{"formula": "regular Al-O bond near the interface of Al2O3 on As-terminated In0.5Ga0.5As(001)", "case": "1.0 Å into the amorphous Al2O3 from interface 1, the upper As-terminated (001) face of In0.5Ga0.5As against Al2O3, total charge 0, reaction: Al-O + H2O → Al-OH + H-O", "xc": "DFT-HSE06", "remark": "one path at one site in one model; the bonds that change differ from those named; not checked against measurements", "energy of the transition state relative to the neutral site alone and H2O in the gas [eV]": 1.53, "energy of the final state relative to the neutral site alone and H2O in the gas [eV]": -1.16}
{"formula": "a-Si3N4 surface bearing 4.3 NH2 groups and 4.3 NH groups per nm²", "case": "MoO2Cl2 adsorbed on a full inhibitor layer of trichloro(propyl)silane (bound by Si(nPr)Cl3 + H* → SiC3H7Cl2* + HCl; 2.6 per nm²), less one molecule per cell,, 10 Pa gas pressure, 1.16 nm² cell", "xc": "transition-state theory on r2SCAN+rVV10", "remark": "not checked against measurements; one patch of a glass that a learned potential made; the slab has a lower form; with estimated vibrations", "log10 of the equilibrium fractional coverage by the intact molecule, ignoring reactions (400 °C)": -8.7}
{"formula": "indium-doped wurtzite Al0.75Sc0.25N (12.5% of cation sites)", "case": "stress-free, Al30Sc12In6N48 SQS supercell, one configuration", "xc": "r2SCAN+rVV10", "density [g/cm³]": 3.971, "effective polar phonon frequency (perpendicular to c) [cm-1]": 596, "effective polar phonon frequency (along c) [cm-1]": 503}
{"formula": "otherwise H-terminated Ge(110)", "case": "reaction SiCl2(g) → SiCl2* (addition to dangling bonds; the Si atom bridges the two sites) at two bonded surface atoms (bare Ge and bare Ge), slab model with a 1.36 nm² lateral cell", "xc": "HSE06-D3(BJ)//r2SCAN+rVV10 with a ωB97M-V cluster correction", "remark": "not checked against measurements", "reaction energy (from the separated reactants to the product) [eV]": -1.53}
{"formula": "zinc-blende AlAs", "sg": "F-43m", "case": "Hf on Al's site, with the pure elements as reservoirs", "xc": "rev-vdW-DF2 with HSE06 band edges", "remark": "not checked against measurements", "formation energy with Fermi level in mid gap [eV]": 1.03, "most stable charge with Fermi level in mid gap [e]": 1}
{"formula": "the reaction Pt(MeCp)(CH3)2* → Pt(MeCp)(CH3)* + CH3* on Pt(111)", "xc": "RPBE//rev-vdW-DF2", "remark": "this method puts whole depositions too far uphill", "reaction energy (each species adsorbed separately) [eV]": -0.28}
{"formula": "gaseous ZnEt(NiPr2)", "case": "name: (diisopropylamido)(ethyl)zinc", "xc": "r2SCAN-D4//ωB97X-D3(BJ)", "remark": "not checked against measurements", "vertical ionization energy [eV]": 7.01, "adiabatic ionization energy [eV]": 6.79}
{"formula": "neutral hydrolysis of the Si–O bond in the Zr silicate model cluster Si(OH)3-OZr(OH)3 in water", "case": "model with 3 extra explicit waters, reacting associatively in pure water", "xc": "r2SCAN-D4/SMD//B3LYP-D4", "remark": "this method missed its lab check; the metal has fewer neighbors than in many solids, so may react far more easily than its film; the metal may hold too few waters; forms with a further bridge, which can be much lower, were left out", "Gibbs energy barrier at 25 °C (largest rise from the reactants or any minimum reached first) [kJ/mol]": 71.4, "log10 of the Eyring rate per bond in s⁻¹ (25 °C, in pure water)": 0.3}
{"formula": "Cu(111) (clean surface)", "case": "reaction [C5H7O2]* + HfI4 → I* + [C5H7O2]HfI3* at a full inhibitor layer of acetylacetone (enol) (bound by Hacac → C5H7O2* + ½ H2; 2.7 per nm²), 10 Pa gas pressure, 1.48 nm² cell", "xc": "transition-state theory on rev-vdW-DF2//r2SCAN+rVV10", "remark": "not checked against measurements; from a constrained structure, not a true saddle; the top may be a constrained point on the way into the layer; with estimated vibrations", "Arrhenius activation energy of the reaction from the adsorbed state (250 °C) [eV]": 0.30, "log10 of the rate constant of the reaction from the adsorbed state in s⁻¹ (250 °C)": 9.2, "log10 of the reaction probability per collision (250 °C)": -5.5}
{"formula": "4H-SiC", "sg": "P63mc, No. 186", "case": "C-site vacancy neighboring F on the C site, 4H polytype, charge 0, spin 1/2, on the quasi-cubic site of C and the quasi-cubic site of C, about C1 symmetry, nucleus: Si with 4 C at 1.87 to 1.89 Å, 2.9 Å from the atom with the most spin", "xc": "r2SCAN on HSE06 geometries", "net spin on the atom (in its Voronoi cell) [electrons]": 0.024}
{"formula": "Cl on O's site in amorphous In-Ga-Zn oxide (In:Ga:Zn = 1:2:1)", "xc": "DD-PBE0", "remark": "a learned potential made the glass; not checked against measurements; some of its traps are shallow in r2SCAN, and may ionise in a larger cell", "standard deviation over sites of the transition level (+1/-1) [eV]": 0.36}
{"formula": "CH3C(CH)N* → CH3CCH* + N* on the Si-terminated Mo3Si(110) surface", "xc": "optB88-vdW//rev-vdW-DF2", "remark": "not checked against measurements", "reaction energy (each species adsorbed separately) [eV]": 0.77}